First-principles data

indium zinc oxide (amorphous, 1 In per 3 Zn), In atom (bonded to 6 O; 3.90 Å from the defect) at interstitial H (charge -1; as H on metal; nearest metals Zn at 1.7 Å, In at 1.9 Å, Zn at 2.2 Å, In at 2.5 Å and Zn at 2.9 Å)
functional: LAK on r2SCAN geometries
remark: such values missed their lab check, which had only other elements; a learned potential made the glass; usually not the lowest form at this charge
¹¹⁵In quadrupolar coupling constant C_Q: -212 MHz

disilicon dinitride oxide (Si₂N₂O), N recoil, sinoite structure with c < b < a, coordination 3 Si, 200-atom supercell at 0 K, recoil ≈3° away from [1̄00], 76° from the nearest bond vector, path missing the N atom 3.9 Å ahead by 0.2 Å, one trajectory with a 18.8 eV recoil
functional: HSE06 on r2SCAN geometries
remark: not checked against measurements
stored energy of the relaxed damage: 8.28 eV

gallium(III) phosphide (GaP) (F4̄3m, cubic), Ga recoil, one simulation of a primary knock-on atom with 4 bonds to phosphorus, 0 K cell of 144 atoms, launched with 14.3 eV roughly 3° off [111] and 3° from head-on toward a bonded neighbor, launch line passing 0.1 Å from the phosphorus atom 2.4 Å ahead
functional: HSE06 on r2SCAN geometries
remark: not checked against measurements
stored energy of the relaxed damage: 7.21 eV

gas-phase dissociative electron attachment e⁻ + Ru(vtms)(CO)3 → Ru(CO)3⁻ + SiMe3(vinyl), vtms: vinyltrimethylsilane
functional: ωB97M-V//ωB97X-D3(BJ)
remark: not checked against measurements
thermochemical threshold Eth(0 K): 0.15 eV

hydroxylated m-HfO₂(001) at a bridging OH coverage of 7.6 nm⁻², F atom (bonded to C, and to Hf of the surface) of intact adsorbed hexafluoroacetylacetone (enol), at a coverage of 0.95/nm²
functional: HSE06 ΔSCF on r2SCAN+rVV10 geometries
remark: its lab check passed, but had no case like this; at best metastable, as a reacted form is lower
EB(F 1s) (adsorbate-free surface E_vac = 0, calibrated to one experimental line): 693.61 eV

clean (0001) surface of the β polymorph of Si₃N₄, band of the C-H stretch of CH3 bonded to two Si (the 3rd highest in wavenumber of 3 such; one mode per cell) at the reacting site after the step SiMe3(NMe2) → SiMe3* + NMe2*, 1.5 nm² surface cell
functional: DFT-PBEsol
remark: not checked against measurements; the product may have lower forms; rough, from few k-points
IR intensity per cell summed over both in-plane directions: 1500 km/mol

indium gallium oxide (amorphous, 1 In per 1 Ga), O atom (bonded to 2 In and 1 Ga; 2.91 Å from the defect) at an O vacancy holding two H (charge +2; as one H on metal and a hydroxyl; the missing O was bonded to 2 In and 1 Ga; nearest metals Ga at 1.8 Å, In at 2.3 Å, In at 2.9 Å, In at 3.7 Å and Ga at 3.7 Å)
functional: DFT (r2SCAN)
remark: such values missed their lab check; a learned potential made the glass
oxygen-17 quadrupolar coupling C_Q: 5.01 MHz
EFG tensor asymmetry: 0.26

the reaction CFO* → CO* + F* on Rh(100)
functional: harmonic transition-state theory on RPBE//rev-vdW-DF2
remark: the saddle is mainly another motion than the bond's breaking
log10 of the rate constant of the forward reaction in s⁻¹ at 200 °C: 11.5
log10 of the rate constant of the forward reaction in s⁻¹ at 300 °C: 11.9
log10 of the rate constant of the forward reaction in s⁻¹ at 400 °C: 12.2
common logarithm of the rate constant of the back reaction in s⁻¹ per site, at 300 °C and unit coverages: 2.4

Au(111) (clean surface), C atom (in C2H6Al; bonded to 3 H and Al; one of 2 alike) of the adsorbed product of the step AlMe3 → AlMe2* + Me*, at a coverage of 0.86/nm²
functional: r2SCAN ΔSCF on r2SCAN+rVV10 geometries
remark: not checked against measurements; the real surface's full reconstruction is left out; the product may have lower forms
C 1s CLS (reference: C bonded to 3 H and Al in TMAl gas, WF of the adsorbate-free surface added): -1.51 eV
initial-state part of the C 1s shift (relative to C bonded to 3 H and Al in gaseous AlMe3, after adding the adsorbate-free surface's work function): 0.68 eV
final-state (screening) part of the C 1s shift (relative to C bonded to 3 H and Al in gaseous AlMe3, after adding the adsorbate-free surface's work function): -2.19 eV

w-aluminum nitride, C_N–B_Al, charge 0, C1 but nearly Cs symmetry, atom: the defect's B, with 1 C and 3 N as neighbours
functional: DFT (r2SCAN)
largest eigenvalue of the on-site force-constant matrix (all other atoms held fixed): 22.9 eV/Å²
on-site force constant along the intermediate principal axis (all other atoms fixed): 12.4 eV/Å²
on-site force constant along the softest direction (all other atoms fixed): 10.6 eV/Å²

layered hexagonal phase of AlN containing calcium at 8.33% and hafnium at 8.33% of the cation sites, constrained to stay flat, pinned to the wurtzite polymorph's (0001) surface mesh, biaxial in-plane strain of -1%, cation disorder from a single Al₄₀Ca₄Hf₄N₄₈ SQS
functional: DFT (r2SCAN)
remark: not checked against measurements
a lattice parameter: 3.175 Å
cell length c: 4.633 Å

Cl-for-O substitution in amorphous In-Zn oxide with 1 In to every 2 Zn, site: O, original first shell: 3 Zn at 1.92/1.99/2.08 Å + 1 In at 2.10 Å
functional: HISS
remark: a learned potential made the glass; not checked against measurements; one site in one model
Fermi level, counted upwards from the conduction band minimum, at which the ion takes two electrons and parts into a neutral O vacancy and a distant ion (charge +1): 0.33 eV

Mo(110)/m-HfO₂(010)/Mo(110) (+5.6 O/nm²), Mo atom (bonded to 1 O at 2.03 Å, 8 Mo at 2.51 to 3.23 Å and 1 Y at 3.56 Å; bonded to the added Y; in the electrode's outer plane) at Y on Hf's site (3.0 Å into the monoclinic HfO2(010) from the electrode's outer plane) in a stack
functional: PBEsol ΔSCF on r2SCAN geometries
remark: atoms' shifts narrowly missed their lab check; one small model of the interface; atoms move off their sites
defect-induced shift in the Mo 3d binding energy of the same atom: -0.13 eV
initial-state contribution to the Mo 3d core-level shift relative to the same atom without the defect: -0.20 eV
Mo 3d chemical shift due to final-state effects, relative to the same atom in the defect-free system: 0.07 eV

Hf₀.₇₅Zr₀.₂₅O₂ in the tetragonal P42/nmc structure with Sc replacing 12.5% of the cations, charge-balanced by vacancies on 3.12% of the O sites, 0 GPa, Hf₂₁Zr₇Sc₄O₆₂ quasirandom supercell, single configuration
functional: DFT (r2SCAN)
remark: not checked against measurements; the tetragonal cell is distorted, and is tetragonal only on average
⟨ε∞⟩: 4.75

germanium-I, Si_Ge–N_Ge, at the measured lattice, charge 0, spin 1/2, about Cs symmetry, nucleus: Ge with 4 Ge at 2.45 Å, 6.17 Å from the atom with the most spin, mean of 2 alike
functional: DD-PBE0 on HSE06 geometries
N↑ − N↓ in the atom's Voronoi cell: 0.020 electrons

hydroxylated m-ZrO₂(001) with 7.5 bridging OH groups per nm², reaction O-H* + O-HfCl3* → (O)2HfCl2* + HCl (later ligand exchange; following O-H* + HfCl4 → O-HfCl3* + HCl; the grafted Hf is bonded to two O and one OH of the surface), 1.07 nm² supercell
functional: HSE06-D3(BJ)//r2SCAN+rVV10
remark: r2SCAN+rVV10 missed its lab check on barriers; a lower path may exist; the path ends above the lowest product, and the step's own rise may be far lower; the saddle may be that of another motion
energetic span of the reaction path, desorption included (largest rise from any state to a later one): 2.34 eV

Ir(111) (clean surface), C atom (in C7H9; bonded to H and 2 C, and to Ir of the surface; C-C 1.49 to 1.50 Å, C-surface Ir 2.12 Å) of the adsorbed product of the step Ru(EtCp)2 → Ru(EtCp)* + EtCp*, at a coverage of 0.98/nm²
functional: r2SCAN ΔSCF on r2SCAN+rVV10 geometries
remark: its lab check passed, but had no case like this; the product may have lower forms
C 1s core-level binding energy relative to EF (calibrated against one experimental peak): 283.86 eV

the aqueous cleavage of the Sn-O bond of Sn(OH)3-OSn(OH)3 (a cluster model of SnO2) by acetic acid, 3 further explicit waters, etchant at 1 mol/L, a path on which the metal first binds the new group
functional: r2SCAN-D4/SMD//B3LYP-D4
remark: this method missed its lab check; includes the metal's uptake of water; the metal may hold too few waters; forms with a further bridge, which can be much lower, were left out
G_rel of the reactant complex (RC) at 25 °C, with the infinitely separated reactants set to zero: -93.7 kJ/mol
Gibbs free energy of the first transition state (Sn-O bond formation) relative to the separated reactants at 25 °C: -77.1 kJ/mol
intermediate free energy referenced to the free reactants (bond not yet broken, entering group other than water bonded to the metal, 25 °C): -121.2 kJ/mol
ΔG_TS2 (Sn-O breaking + H transfer, T = 25 °C, relative to the free reactants): -75.6 kJ/mol
relative Gibbs energy of the post-reaction complex (25 °C, separated reactants as zero): -109.1 kJ/mol

amorphous In-Ga-Zn oxide (In:Ga:Zn = 1:4:1), Ga atom (bonded to 4 O; 2.87 Å from the defect) at interstitial H (charge -1; as H on metal; nearest metals Ga at 1.6 Å, Zn at 1.8 Å, Ga at 2.8 Å, Ga at 2.9 Å and Ga at 3.0 Å)
functional: LAK on r2SCAN geometries
remark: such values missed their lab check; a learned potential made the glass; usually not the lowest form at this charge
C_Q(⁷¹Ga): 12.1 MHz

interphase-boundary diffusion of Mo along coincidence-matched Ru(0001)/N-terminated TiN(111), surface cell ratio 16:13, misorientation 13.9°, ε1 = 0.3% and ε2 = 0.3% in TiN
functional: RPBE
remark: the same calculation in r2SCAN missed its lab check; an idealized interface
relative energy of substitutional Mo, referenced to the most stable Mo state there: 0.00 eV
relative energy of the substitutional Mo–vacancy pair on Ru sites, referenced to the most stable Mo state there: 0.69 eV

reaction Al(N(CH3)2)(EtCp)* → Al(EtCp)* + N(CH3)2* on Al-terminated NiAl(100)
functional: harmonic transition-state theory on r2SCAN+rVV10//rev-vdW-DF2
remark: the same calculation in rev-vdW-DF2 missed its lab check on barriers; an adsorbate's ring lies on the surface, and has nearly left its metal
log10 of the rate constant of the forward reaction in s⁻¹ at 200 °C: 2.0
log10 of the rate constant of the forward reaction in s⁻¹ at 300 °C: 4.0
log10 of the rate constant of the forward reaction in s⁻¹ at 400 °C: 5.4
common logarithm of the rate constant of the back reaction in s⁻¹ per site, at 300 °C and unit coverages: 5.7

surface reaction NH₃* → NH₂* + H* over Mo(110) in the presence of 2.3 adsorbed acac groups per nm², 1.75 nm² cell, acac: acetylacetonate
functional: rev-vdW-DF2
remark: the layer has a lower arrangement that the search missed
nitrogen-hydrogen distance in the activated complex (bond being broken): 1.32 Å
ν‡ (magnitude of the imaginary frequency, fixed slab): 1216 cm^-1
net QTAIM charge on the adsorbate in the transition state: -0.30 e
ZPVE correction to the forward barrier height: -0.21 eV

cobalt (Co) (P6₃/mmc, hexagonal), (303̄2) surface plane, unreconstructed stepped surface, (101̄1) terraces with closely spaced top two planes, PBEsol minimum-energy edge termination with 8-fold coordinated Co as its least coordinated atom
functional: RPBE on rescaled PBEsol geometries
remark: not checked against measurements
specific surface energy: 2.2 J/m^2
experiment: Co (Fm-3m): mean surface energy = 2.282 J/m² (high temperature, near melting point)

ionization equilibrium [Mn(C₂H₄NO₂)(H₂O)₄]⁺ ⇌ H⁺ + [Mn(C₂H₄NO₂)(OH)(H₂O)₃] in aqueous media, ligand, in any protonation state: glycinate
functional: ωB97M-V/SMD//B3LYP-D4 with no outer waters and a literature proton hydration energy
remark: this method missed its lab check; the method's mean absolute error on like measurements is 4.1 log units
pK_a at 25 °C: 10.6
standard Gibbs energy of reaction (ΔrG°) at 25 °C: 60.7 kJ/mol